adsorbate-free Ir (111) facet, surface Ir atom (bonded to 9 Ir, and to Cl of the adsorbate; 0.1 Å above the adsorbate-free surface's top heavy atom) beside intact adsorbed MoO2Cl2, coverage 0.98 per nm² by r2SCAN ΔSCF on r2SCAN+rVV10 geometries (remark: its lab check passed, but had no case like this; partly dissociated, with a bond stretched by over 18%; at best metastable, as a reacted form is lower) → core-level Ir 4f7/2 binding energy (from the Fermi level, calibrated to one measured line) 60.63 eV, core-level Ir 4f7/2 binding-energy shift (relative to the substrate's own line) -0.18 eV, initial-state part of the Ir 4f7/2 shift (relative to the substrate's own line) -0.22 eV, final-state (screening) part of the Ir 4f7/2 shift (relative to the substrate's own line) 0.04 eV